| Compound | Space group | System | Functional | Remark | Result |
|---|---|---|---|---|---|
| W<sub>2</sub>NbTaTe<sub>8</sub> | P-6m2, No. 187 | - | LDA | - | density of states within about 0.4 eV of the Fermi level 0.445 states/eV per atom |
| SnTlIn<sub>2</sub>Ti<sub>12</sub> | P-6m2, No. 187 | - | PBEsol | - | density of states within about 0.4 eV of the Fermi level 1.201 states/eV per atom |
| Sb<sub>2</sub>Sr<sub>2</sub>CaCu<sub>2</sub>O<sub>8</sub> | I4/mmm, No. 139 | - | r2SCAN+rVV10 | doubtful | density of states within about 0.4 eV of the Fermi level 0.151 states/eV per atom |
| RuHf<sub>2</sub>SiO<sub>8</sub> | P-4m2, No. 115 | under 1.5 GPa | PBEsol | - | density of states within about 0.4 eV of the Fermi level 0.137 states/eV per atom |
| WAsBr | P3m1 | - | optB86b-vdW | - | density of states within about 0.4 eV of the Fermi level 0.466 states/eV per atom; energy relative to the P63mc order 136.9 meV/atom |
| VTaCN | P-6, No. 174 | lattice fixed to that of TaNbCN | SCAN | - | density of states within about 0.4 eV of the Fermi level 0.400 states/eV per atom |
| NiCoV<sub>2</sub>Si<sub>8</sub> | R3m, No. 160 | ε<sub>biax</sub> = +1% in the (0001) plane | rev-vdW-DF2 | - | density of states within about 0.4 eV of the Fermi level 0.465 states/eV per atom; energy relative to the unstrained cell 2.735 meV/atom; mean in-plane stress, positive in tension 2.888 GPa |
| Mo<sub>2</sub>WNbGe<sub>8</sub> | Pmmm, No. 47 | - | r²SCAN | - | density of states within about 0.4 eV of the Fermi level 0.257 states/eV per atom |
| Pb<sub>4</sub>Hg<sub>3</sub>InNa<sub>8</sub> | P-6m2, No. 187 | ε<sub>biax</sub> = +3% in the (0001) plane | r²SCAN | - | density of states within about 0.4 eV of the Fermi level 0.288 states/eV per atom |
| MoC | P3m1 | +3% biaxial strain in the (0001) plane | r²SCAN | doubtful: the average over energy may be far from the value at the Fermi level itself, and can even change the other way | density of states within about 0.4 eV of the Fermi level 0.415 states/eV per atom |
| Cu<sub>5</sub>MgO<sub>6</sub> | Cm, No. 8 | - | PBE | - | density of states within about 0.4 eV of the Fermi level 0.953 states/eV per atom; spin polarisation near the Fermi level -11.39 %; largest spin moment on one atom 0.328 μB |
| ReMo<sub>3</sub>S<sub>6</sub>Se<sub>2</sub> | Cm, No. 8 | [100], [010] shear strain component = +3% | r2SCAN+D3(BJ) | - | density of states within about 0.4 eV of the Fermi level 0.259 states/eV per atom; energy relative to the unstrained cell 1.046 meV/atom; shear stress 0.589 GPa |
| MoWTi2S8 | P3m1 | sheared by +2.4% between the [1-100] and [11-20] axes | rev-vdW-DF2 | - | density of states within about 0.4 eV of the Fermi level 0.199 states/eV per atom; energy relative to the unstrained cell 2.121 meV/atom; shear stress 1.562 GPa |
| Cu<sub>3</sub>YBa<sub>2</sub>O<sub>8</sub> | P4/mmm, No. 123 | under biaxial strain of +2% in the (001) plane, other dimensions fixed | r²SCAN | - | density of states within about 0.4 eV of the Fermi level 0.487 states/eV per atom; energy relative to the unstrained cell 10.65 meV/atom; mean in-plane stress, positive in tension 7.071 GPa |
| Sn<sub>2</sub>Li<sub>7</sub> | Cmmm, No. 65 | +1.5% strain along the [010] axis, no transverse cell relaxation | rev-vdW-DF2 | - | density of states within about 0.4 eV of the Fermi level 0.179 states/eV per atom; energy relative to the unstrained cell 0.817 meV/atom; uniaxial stress, positive in tension 0.914 GPa |
| VTiO<sub>4</sub> | Pmc2<sub>1</sub>, No. 26 | - | PBEsol | - | density of states within about 0.4 eV of the Fermi level 0.238 states/eV per atom; spin polarisation near the Fermi level 72.32 %; largest spin moment on one atom 0.974 μB |
| Sn<sub>8</sub>Pd<sub>3</sub>Au<sub>5</sub> | P-3m1, No. 164 | under biaxial strain of +1.5% in the (0001) plane, other dimensions fixed | r²SCAN | - | density of states within about 0.4 eV of the Fermi level 0.379 states/eV per atom; energy relative to the unstrained cell 6.228 meV/atom; mean in-plane stress, positive in tension 2.948 GPa |
| delta-MoN | P6<sub>3</sub>mc, No. 186 | ε<sub>biax</sub> = -1.2% in the (0001) plane | PBE | - | density of states within about 0.4 eV of the Fermi level 0.421 states/eV per atom; energy relative to the unstrained cell 5.948 meV/atom; mean in-plane stress, positive in tension -7.508 GPa |
| Ni<sub>2</sub>FeMn | Pmm2, No. 25 | -3.6% strain along the [100] axis, no transverse cell relaxation | PBEsol | doubtful | density of states within about 0.4 eV of the Fermi level 1.193 states/eV per atom; spin polarisation near the Fermi level 1.71 %; largest spin moment on one atom 2.311 μB; energy relative to the unstrained cell 17.50 meV/atom; uniaxial stress, positive in tension -16.47 GPa |
| CdMnSSe | R3m | - | PBEsol | - | density of states within about 0.4 eV of the Fermi level 0.182 states/eV per atom; largest spin moment on one atom 4.130 μB |
| MnAuNiIn | P42/mmc | - | LDA | - | density of states within about 0.4 eV of the Fermi level 0.800 states/eV per atom; spin polarisation near the Fermi level -51.42 %; largest spin moment on one atom 3.425 μB |
| VTi<sub>3</sub>S<sub>8</sub> | P2/m, No. 10 | - | PBE+D3(BJ) | - | density of states within about 0.4 eV of the Fermi level 0.376 states/eV per atom; spin polarisation near the Fermi level 30.80 %; largest spin moment on one atom 0.808 μB |
| NiPdPtFe | Pmm2, No. 25 | - | PBEsol | - | density of states within about 0.4 eV of the Fermi level 0.991 states/eV per atom; spin polarisation near the Fermi level -52.28 %; largest spin moment on one atom 3.158 μB |
| Co<sub>4</sub>GeSi<sub>3</sub> | P2<sub>1</sub>, No. 4 | - | PBEsol | doubtful | density of states within about 0.4 eV of the Fermi level 0.370 states/eV per atom |
| Ta3WMo4N4 | P4mm | -1.5% biaxial strain in the (001) plane | PBEsol | - | density of states within about 0.4 eV of the Fermi level 0.305 states/eV per atom; mean in-plane stress, positive in tension -10.00 GPa |
| SnSi<sub>2</sub>CGe<sub>2</sub> | P3m1, No. 156 | -3% [0001] uniaxial strain | rSCAN | doubtful | density of states within about 0.4 eV of the Fermi level 0.082 states/eV per atom |
| 4Hb-TaSe<sub>2</sub> | P6<sub>3</sub>/mmc, No. 194 | - | LDA | - | density of states within about 0.4 eV of the Fermi level 0.538 states/eV per atom |
| MoWSn<sub>2</sub>S<sub>8</sub> | Pmm2, No. 25 | -3% [100] uniaxial strain | LDA | - | density of states within about 0.4 eV of the Fermi level 0.369 states/eV per atom |
| Sb<sub>5</sub>AlAs<sub>6</sub> | P-4m2, No. 115 | under 6 GPa | r²SCAN | - | density of states within about 0.4 eV of the Fermi level 0.354 states/eV per atom |
| Zn<sub>2</sub>MnMg<sub>3</sub>O<sub>6</sub> | P3m1, No. 156 | ordering with P3m1 symmetry, 12% of pairs unlike | r²SCAN | - | density of states within about 0.4 eV of the Fermi level 0.019 states/eV per atom; largest spin moment on one atom 3.974 μB; energy relative to the P3m1 order with 25% unlike pairs -0.348 meV/atom |
| CoIr<sub>7</sub>Hf<sub>4</sub> | C2/m, No. 12 | - | RPBE | - | density of states within about 0.4 eV of the Fermi level 0.995 states/eV per atom |
| Pb2Si6C7Ge | P3m1 | -3.6% biaxial strain in the (0001) plane | rev-vdW-DF2 | - | density of states within about 0.4 eV of the Fermi level 0.173 states/eV per atom; energy relative to the unstrained cell 40.12 meV/atom; mean in-plane stress, positive in tension -12.90 GPa |